Calculated properties

Calculations on an O atom (bonded to 1 In, 1 Ga and 1 Zn at 1.91 to 2.08 Å) in melt-quenched amorphous InGaZnO$_4$ (quench rate 270 K/ps) (defect-free, melt-quenched sample 5) with r2SCAN with semicore states (remark: such values missed their lab check; a learned potential made the glass) yield a NQCC C_Q for ¹⁷O of -3.54 MHz.
Calculations on an O atom (bonded to 1 In, 1 Ga and 1 Zn at 1.88 to 2.14 Å) in amorphous In-Ga-Zn oxide (In:Ga:Zn = 4:1:1) (defect-free, quenched sample 2) with LAK on r2SCAN geometries (remark: such values missed their lab check; a learned potential made the glass) yield a NQCC C_Q for ¹⁷O of 3.63 MHz.
Calculations on an O atom (bonded to 2 In, 1 Ga and 1 Zn at 1.93 to 2.23 Å) in amorphous In-Ga-Zn oxide (In:Ga:Zn = 2:1:1) (defect-free, quenched sample 3) with r2SCAN meta-GGA (remark: such values missed their lab check; a learned potential made the glass; the sign means little, as η is near 1) yield a NQCC C_Q for ¹⁷O of -3.67 MHz and a η$_Q$ of 0.90.
With r2SCAN meta-GGA, we obtain for an O atom (bonded to 1 In, 1 Ga and 2 Zn; 2.91 Å from the defect) at an O vacancy holding one H (charge +1; as H on metal; the missing O was bonded to 1 Ga and 2 Zn; nearest metals Ga at 1.8 Å, Zn at 1.9 Å, Zn at 2.3 Å, Zn at 2.6 Å and Ga at 3.3 Å) in amorphous In-Ga-Zn oxide (In:Ga:Zn = 1:3:6) (remark: such values missed their lab check; a learned potential made the glass; the sign means little, as η is near 1) a NQCC C_Q for ¹⁷O of -2.12 MHz and a η$_Q$ of 0.91.
With r2SCAN meta-GGA, we obtain for an O atom (bonded to 1 In, 1 Ga and 1 Zn at 1.87 to 2.10 Å) in amorphous indium gallium zinc oxide with an atomic ratio of In:Ga:Zn = 1:3:2 (defect-free, melt-quenched sample 3) (remark: such values missed their lab check; a learned potential made the glass) a NQCC C_Q for ¹⁷O of 4.45 MHz and a η$_Q$ of 0.87.
With r2SCAN meta-GGA, we obtain for an O atom (bonded to 1 In and 2 Ga; 3.52 Å from the defect) at interstitial H (charge -1; as a hydroxyl; nearest metals Ga at 2.5 Å, Ga at 2.5 Å, In at 2.5 Å, In at 2.6 Å and In at 2.7 Å) in In-Ga-O in the amorphous phase (In:Ga at. ratio 3:1) (remark: such values missed their lab check; a learned potential made the glass; metals trap two of the electrons, and in HSE06 such forms are almost never as stable as charge +1) a NQCC C_Q for ¹⁷O of 4.64 MHz and a η$_Q$ of 0.23.
With r2SCAN meta-GGA, we obtain for an O atom (bonded to 2 In, 1 Ga and 1 Zn at 1.83 to 2.22 Å) in amorphous indium gallium zinc oxide with an atomic ratio of In:Ga:Zn = 10:1:1 (defect-free, melt-quenched sample 2) (remark: such values missed their lab check; a learned potential made the glass; the sign means little, as η is near 1) a NQCC C_Q for ¹⁷O of 2.05 MHz and a η$_Q$ of 0.99.
With LAK on r2SCAN geometries, we obtain for an O atom (bonded to 3 In and 1 Ga; 2.75 Å from the defect) at interstitial H (charge -1; as H on metal; nearest metals In at 1.9 Å, In at 2.0 Å, Ga at 2.6 Å, Ga at 3.1 Å and In at 3.1 Å) in amorphous indium gallium zinc oxide with an atomic ratio of In:Ga:Zn = 2:2:1 (remark: such values missed their lab check; a learned potential made the glass; usually not the lowest form at this charge; the sign means little, as η is near 1) a NQCC C_Q for ¹⁷O of -2.52 MHz.
With r2SCAN meta-GGA, we obtain for an O atom (bonded to 3 In; 3.92 Å from the defect) at interstitial H (charge -1; as a hydroxyl; nearest metals Ga at 2.2 Å, Zn at 2.2 Å, Ga at 2.5 Å, Zn at 2.6 Å and In at 3.1 Å) in amorphous indium gallium zinc oxide with an atomic ratio of In:Ga:Zn = 4:2:3 (remark: such values missed their lab check; a learned potential made the glass; metals trap two of the electrons, and in HSE06 such forms are almost never as stable as charge +1; includes a lasting rearrangement of the glass) a NQCC C_Q for ¹⁷O of 5.32 MHz and a η$_Q$ of 0.12.
Calculations on an O atom (bonded to 3 In and 1 Zn at 1.89 to 2.49 Å) in amorphous In-Ga-Zn oxide (In:Ga:Zn = 3:1:2) (defect-free, quenched sample 3) with r2SCAN with semicore states (remark: such values missed their lab check; a learned potential made the glass; the sign means little, as η is near 1) yield a NQCC C_Q for ¹⁷O of -1.51 MHz.
With r2SCAN meta-GGA, we obtain for an O atom (bonded to 3 In and 1 Zn; 3.79 Å from the defect) at interstitial H (charge +1; as a hydroxyl; nearest metals Zn at 2.3 Å, Zn at 2.5 Å, Zn at 2.5 Å, In at 2.6 Å and Ga at 2.7 Å) in amorphous indium gallium zinc oxide with an atomic ratio of In:Ga:Zn = 1:1:4 (remark: such values missed their lab check; a learned potential made the glass) a NQCC C_Q for ¹⁷O of -2.45 MHz and a η$_Q$ of 0.60.
Calculations on an O atom (bonded to 3 Ga; 2.31 Å from the defect) at interstitial H (charge -1; as a hydroxyl; nearest metals Ga at 2.3 Å, Zn at 2.4 Å, Ga at 2.7 Å, Ga at 2.8 Å and Zn at 2.9 Å) in Ga-Zn-O in the amorphous phase (Ga:Zn at. ratio 1:2) with HSE06 on r2SCAN geometries (remark: such values missed their lab check; a learned potential made the glass; metals trap two of the electrons, and in HSE06 such forms are almost never as stable as charge +1) yield a NQCC C_Q for ¹⁷O of 5.53 MHz.
With LAK on r2SCAN geometries, we obtain for an O atom (bonded to 4 In; 3.51 Å from the defect) at an O vacancy (charge 0; the missing O was bonded to 2 In and 1 Ga; nearest metals In at 1.7 Å, In at 1.7 Å, Ga at 2.6 Å, Ga at 3.1 Å and Ga at 3.3 Å) in amorphous In-Ga oxide (In:Ga = 2:1) (remark: such values missed their lab check; a learned potential made the glass; it may ionize in a larger cell) a NQCC C_Q for ¹⁷O of -2.12 MHz.
With r2SCAN meta-GGA, we obtain for an O atom (bonded to 1 In, 1 Ga and 2 Zn; 3.34 Å from the defect) at an O vacancy (charge 0; the missing O was bonded to 1 In and 3 Ga; nearest metals In at 1.8 Å, Ga at 2.0 Å, Ga at 2.3 Å, Ga at 2.3 Å and Zn at 3.5 Å) in amorphous indium gallium zinc oxide with an atomic ratio of In:Ga:Zn = 2:3:1 (remark: such values missed their lab check; a learned potential made the glass; the sign means little, as η is near 1) a NQCC C_Q for ¹⁷O of 3.62 MHz and a η$_Q$ of 0.96.
With LAK on r2SCAN geometries, we obtain for an O atom (bonded to 3 In and 1 Zn; 2.80 Å from the defect) at an O vacancy (charge 0; the missing O was bonded to 3 In and 1 Zn; nearest metals In at 1.7 Å, In at 1.8 Å, In at 2.7 Å, Zn at 2.7 Å and In at 3.6 Å) in amorphous In-Ga-Zn oxide (In:Ga:Zn = 5:1:3) (remark: such values missed their lab check; a learned potential made the glass) a NQCC C_Q for ¹⁷O of 2.40 MHz.
Calculations on an O atom (bonded to 1 In and 2 Ga; 3.34 Å from the defect) at interstitial H (charge -1; as a hydroxyl; nearest metals Ga at 2.3 Å, In at 2.5 Å, In at 2.8 Å, In at 3.1 Å and In at 3.4 Å) in In-Ga-O in the amorphous phase (In:Ga at. ratio 1:1) with HSE06 on r2SCAN geometries (remark: such values missed their lab check; a learned potential made the glass; metals trap two of the electrons, and in HSE06 such forms are almost never as stable as charge +1; includes a lasting rearrangement of the glass) yield a NQCC C_Q for ¹⁷O of 6.18 MHz.
Calculations on an O atom (bonded to 4 Zn at 1.95 to 2.08 Å) in Ga-Zn-O in the amorphous phase (Ga:Zn at. ratio 1:5) (defect-free, melt-quenched sample 2) with HSE06 on r2SCAN geometries (remark: such values missed their lab check; a learned potential made the glass; the sign means little, as η is near 1) yield a NQCC C_Q for ¹⁷O of 2.81 MHz.
With LAK on r2SCAN geometries, we obtain for an O atom (bonded to 4 Zn at 1.87 to 2.40 Å) in In-Zn-O in the amorphous phase (In:Zn at. ratio 1:3) (defect-free, melt-quenched sample 2) (remark: such values missed their lab check; a learned potential made the glass) a NQCC C_Q for ¹⁷O of 1.65 MHz.
Calculations on an O atom (bonded to 2 In, 1 Ga and 1 Zn; 2.86 Å from the defect) at an O vacancy (charge 0; the missing O was bonded to 1 Ga and 2 Zn; nearest metals Ga at 1.5 Å, Zn at 1.6 Å, Zn at 1.7 Å, Zn at 3.2 Å and Ga at 3.3 Å) in amorphous indium gallium zinc oxide with an atomic ratio of In:Ga:Zn = 1:1:2 with r2SCAN meta-GGA (remark: such values missed their lab check; a learned potential made the glass) yield a NQCC C_Q for ¹⁷O of 3.70 MHz and a η$_Q$ of 0.49.
Calculations on an O atom (of a hydroxyl; neighbours Ga at 2.01 Å (which has 5 O), Ga at 2.12 Å (6 O), In at 2.26 Å (5 O); H at 0.989 Å; 0.99 Å from the defect) at interstitial H (charge +1; as a hydroxyl; nearest metals Ga at 2.4 Å, Ga at 2.5 Å, Ga at 2.6 Å, Ga at 2.6 Å and In at 2.7 Å) in amorphous In-Ga-Zn oxide (In:Ga:Zn = 1:4:1) with HSE06 on r2SCAN geometries (remark: such values missed their lab check; a learned potential made the glass) yield a NQCC C_Q for ¹⁷O of -4.06 MHz and a η$_Q$ of 0.85.
With LAK on r2SCAN geometries, we obtain for an O atom (bonded to 1 In and 3 Ga; 3.04 Å from the defect) at an O vacancy holding one H (charge -1; as H on metal; the missing O was bonded to 1 In and 3 Ga; nearest metals In at 2.0 Å, Ga at 2.1 Å, Ga at 2.2 Å, Ga at 2.4 Å and Ga at 3.2 Å) in In-Ga-O in the amorphous phase (In:Ga at. ratio 1:2) (remark: such values missed their lab check; a learned potential made the glass; metals trap two of the electrons, and in HSE06 such forms are almost never as stable as charge +1; the sign means little, as η is near 1) a NQCC C_Q for ¹⁷O of -1.81 MHz.
Calculations on an O atom (bonded to 4 Zn; 3.18 Å from the defect) at an O vacancy (charge 0; the missing O was bonded to 2 In and 2 Zn; nearest metals Zn at 1.7 Å, In at 1.8 Å, In at 2.0 Å, Zn at 2.4 Å and Zn at 3.1 Å) in amorphous In-Ga-Zn oxide (In:Ga:Zn = 5:1:6) with r2SCAN meta-GGA (remark: such values missed their lab check; a learned potential made the glass) yield a NQCC C_Q for ¹⁷O of -2.09 MHz and a η$_Q$ of 0.17.
With LAK on r2SCAN geometries, we obtain for an O atom (bonded to 1 Ga and 3 Zn at 1.82 to 2.05 Å) in Ga-Zn-O in the amorphous phase (Ga:Zn at. ratio 1:1) (defect-free, melt-quenched sample 1) (remark: such values missed their lab check; a learned potential made the glass) a NQCC C_Q for ¹⁷O of -2.52 MHz.
Calculations on an O atom (bonded to 2 In and 2 Zn; 2.69 Å from the defect) at an O vacancy holding two H (charge 0; as two H on metals; the missing O was bonded to 4 In; nearest metals In at 2.3 Å, In at 2.6 Å, In at 2.6 Å, In at 2.8 Å and Zn at 3.0 Å) in amorphous In-Zn oxide (In:Zn = 1:2) with r2SCAN meta-GGA (remark: such values missed their lab check; a learned potential made the glass) yield a NQCC C_Q for ¹⁷O of 3.55 MHz and a η$_Q$ of 0.64.